First-principles data

Compound	Space group	System	Method	Remark	Result
C3Si	P-4m2	-	PBE	-	heat of formation 0.42 eV/atom
Sn2PbSi5	Cmm2	+2% biaxial strain in the (001) plane, other dimensions held	GFN1-xTB (tight binding)	-	strain energy per atom 10.05 meV/atom; average of the two in-plane principal stresses (tension taken as positive) 2.987 GPa
SnCSi6	R3m	-	GFN1-xTB (tight binding)	without LO-TO splitting	top zone-centre optical mode 503 cm-1
RbGaCuAs2	P-4m2	-	LDA	doubtful	electronic DOS in a window of about ±0.2 eV centered on the Fermi energy 0.205 states/eV per atom